According to HSE06 on r²SCAN+rVV10 geometries, a freestanding (112)-oriented tetragonal Hf₀.₅Zr₀.₅O₂ (P42/nmc) thin film with a thickness of 8 cation layers (Miller indices referred to a 3.6 × 3.6 × 5.2 Å cell, alternating Hf and Zr planes, 1 O each replaced by 2 F per surface per 37 Å² cell) (remark: this method missed its lab check; it may have no barrier to the lower form; only metastable; the k-mesh can miss a band edge) has an IP (bulk VBM, higher-vacuum-level side) of 9.91 eV and an ionisation energy from the bulk band edge (face with the lower vacuum level) of 9.66 eV.

According to r²SCAN, Si diffusion by exchange with a vacancy in niobium monocarbide (NbC) (space group Fm3̄m, cubic) (occupying the C lattice site, associated with a missing C atom) has a Bader charge on Si at the saddle point of 0.77 e, a magnetic moment of Si at the transition state of 0 Bohr magnetons, a relaxation volume ΔV_rel at the transition state of 15.1 Å³, a shortest Si–C separation in the transition-state geometry of 1.93 Å and a shortest Si–Nb separation in the transition-state geometry of 2.29 Å.

According to r²SCAN+rVV10//rev-vdW-DF2, the reaction Hf(CH3)(NH2)Cp2* → Hf(CH3)Cp2* + NH2* on Hf/N-terminated HfN(100) (remark: this method puts whole depositions too far uphill) has a reaction energy with each species adsorbed separately of 0.36 eV.

According to r²SCAN on HSE06 geometries, the Al_Si-P_Si associate in zircon-type ZrSiO₄ (charge +1, spin 1/2, about Cs symmetry, nucleus: Al with 4 O at 1.71 to 1.81 Å, part of the defect, 1.81 Å from the atom with the most spin) (remark: the sign means little, as η is near 1) has a ²⁷Al quadrupolar coupling constant of -11.9 MHz.

According to r²SCAN, an O atom (neighbours In at 2.05 Å (which has 4 O), In at 2.16 Å (5 O), In at 2.31 Å (6 O), In at 2.35 Å (6 O); 2.18 Å from the defect) at an O vacancy (charge +2; the missing O was bonded to 3 In and 1 Ga; nearest metals In at 2.4 Å, In at 2.4 Å, Ga at 2.5 Å, In at 2.6 Å and Ga at 3.1 Å) in amorphous In-Ga oxide (In:Ga = 1:1) (remark: such values missed their lab check; a learned potential made the glass; includes a lasting rearrangement of the glass) has a C_Q(¹⁷O) of 1.66 MHz and a quadrupolar asymmetry parameter η_Q of 0.62.

According to LAK on r²SCAN geometries, an In atom (neighbours O at 2.02, 2.05, 2.11, 2.22 and 2.23 Å; nearest metal In at 3.26 Å; 2.85 Å from the defect) at interstitial H (charge +1; as a hydroxyl; nearest metals In at 2.6 Å, In at 2.8 Å, In at 2.9 Å, In at 2.9 Å and In at 3.1 Å) in amorphous InZnO_x (In/Zn = 5/1) (remark: such values missed their lab check, which had only other elements; a learned potential made the glass) has a ¹¹⁵In nuclear quadrupole coupling constant (C_Q) of 257 MHz and a quadrupolar asymmetry parameter η_Q of 0.67.

According to r²SCAN+rVV10 on rescaled r²SCAN geometries, B interstitial migration in niobium nitride Nb₄N₃ (space group I4/mmm, tetragonal) (along the migration path, B displaces a host N atom and occupies its site) (remark: not checked against measurements; a lower path may have been missed) has a migration energy E_m within the (001) plane excluding ZPE of 4.48 eV and a migration energy E_m within the (001) plane including r2SCAN ZPE of 4.45 eV.

According to r²SCAN, an ordered alloy with Sb on 1 of 8 P sites in InP (space group F-43m) (neutral In8P7Sb cell of symmetry F-43m, in tension along [111], other stresses relaxed) has a volumetric strain at a tensile strain of 1% of 0.5 %, a volumetric strain at a tensile strain of 2.5% of 1.4 %, a volumetric strain at a tensile strain of 5% of 2.9 %, a volumetric strain at a tensile strain of 7.5% of 4.5 %, a volumetric strain at a tensile strain of 10% of 6.4 % and a volumetric strain at a tensile strain of 12.5% of 8.3 %.

According to rev-vdW-DF2 on r²SCAN+rVV10 geometries, the reaction Hf-O + HBr → Hf-Br + H-O of one molecule with one Hf-O bond in amorphous HfSiO4 (mean over 3 typical bonds) (remark: the same calculation in r2SCAN+rVV10 missed its lab check on reaction energies; a learned potential made the glass; the search is unsure in glasses with a metal; many such bonds gave no path; at some sites the attacked bond doesn't fully break) has an energy change on reaction, starting from the free gas and the gas-free glass (negative when favoured) of 0.96 eV.

According to r²SCAN+rVV10//rev-vdW-DF2, the elementary step SiF(ads) + H(ads) → HF(ads) + Si(ads) on Rh(100) (remark: the same calculation in rev-vdW-DF2 missed its lab check) has an activation barrier with respect to the separately adsorbed reactants of 2.36 eV.

At the PBE0-D3(BJ)/SMD//B3LYP-D4 with no outer waters level, the aqueous conversion of [Bi(C2H4NO2)(OH)(H2O)3]⁺ (pentagonal pyramidal, singlet, ligand bound by 1 amine N and 1 carboxyl O) to [Bi(C2H4NO2)(OH)(H2O)2]⁺ (square pyramidal, singlet, ligand bound by 1 amine N and 1 carboxyl O) (balanced by liquid water; ligand, in any protonation state: glycinate) (remark: not checked against measurements) shows a ΔG° at 25 °C of -6.5 kJ mol⁻¹.

According to r²SCAN molecular dynamics, the recoil ejection of HfF4 from the surface of fluorinated monoclinic HfO2(-111), with 18.3 F per nm², then modified (O replaced by 2 F: 2.3 per nm²) (HfF₄ incl. shared ligands, outward surface-normal recoil of 10.42 eV (one trajectory), 3 Hf-F, 2 F-Hf surface bonds, Hf 1.52 Å below the top atom, 1.31 nm² cell, 0 K) (remark: may be off, as the trajectory didn't conserve energy well) has a sphere-integrated magnetic moment on the HfF₄ fragment after 286.74 fs of 0.00 Bohr magnetons, a sphere-integrated magnetic moment on the HfF₄ fragment after 398.74 fs of 0.00 Bohr magnetons and a sphere-integrated magnetic moment on the HfF₄ fragment after 436.27 fs of 0.00 Bohr magnetons.